Calculated properties

crystal	case	functional	remark	isotropic ⁶⁷Zn hyperfine coupling [MHz]	principal ⁶⁷Zn hyperfine value (smallest in size) [MHz]	principal ⁶⁷Zn hyperfine value (middle in size) [MHz]	principal ⁶⁷Zn hyperfine value (largest in size) [MHz]
amorphous InGaZnO4 (cooled at 270 K/ps)	Zn atom (neighbours O at 1.86, 1.95 and 2.10 Å; H at 1.69 Å; nearest metal Zn at 2.70 Å; 1.69 Å from the defect) at an O vacancy holding one H (charge 0; as H on metal; the missing O was bonded to 1 In and 3 Zn; nearest metals Zn at 1.9 Å, Zn at 2.1 Å, Zn at 2.3 Å, In at 2.5 Å and Ga at 3.7 Å)	HSE06 on r²SCAN geometries	not checked against measurements; a learned potential made the glass; the structure isn't a minimum in HSE06; the isotropic part lacks core polarization; this form is never the stable one in HSE06	14.5	13.5	13.7	16.4